- MnMoLa2Si2C in Cm, no. 8: r2SCAN elastic modulus c11 171 GPa, elastic modulus c12 39.8 GPa, elastic modulus c13 30.3 GPa, elastic modulus c22 136 GPa, elastic modulus c23 63.2 GPa, elastic modulus c33 135 GPa
- AgCuLa4 in P4/mmm, no. 123: r2SCAN interband ε2 at 0.5 eV 38, interband ε2 at 0.75 eV 44, interband ε2 at 1 eV 33, interband ε2 at 1.25 eV 32, interband ε2 at 1.5 eV 29, interband ε2 at 2 eV 19
- In4Au2Sr3 in C2/m, no. 12: r2SCAN hyperbolic bandwidth 0.00 eV, mean interband ε″ (800–2500 nm) 26
- CsKSnO3 in C2/c: r2SCAN shifted to the HSE06 gap index of refraction along a at a wavelength of 589 nm 1.76, real part of the refractive index for E ∥ b at 589 nm 1.80, index of refraction at 589 nm for light polarized perpendicular to the ab-plane 1.81
- Rh6CeGe4 in P-6m2, no. 187: r2SCAN V/N 15.6 Å3/atom
- HfCa2Se4 in Pbam, no. 55: r2SCAN+rVV10 energy spacing of the two uppermost valence bands 0.23 eV
- GdRb2P2S7 in C2, no. 5: r2SCAN+rVV10 V/N 27.2 Å3/atom
- Li2CaPuO6 in R-3: r2SCAN E_CB2 − E_CB1 0.98 eV, hole effective mass 4.9 m0, mdh* 18 m0, effective DOS Nv (T = 300 K) 1.9e+21 per cm³, energy spacing of the two uppermost valence bands 0.02 eV
- C24H16HgMn2N4S6Sb2 in P-1, no. 2: r2SCAN+rVV10 hole mass mh at 5 degrees from [110] 17 m0
- Mg12Pd6Ga in R-3: r2SCAN V/N 17.9 Å3/atom
- ScMnCsCl6 in P312, no. 149: r2SCAN+U+rVV10 μ_0M_s 0.20 T
- Ga3IrRh2Zr3 in P-62m, no. 189: r2SCAN mean interband ε″ (800–2500 nm) 27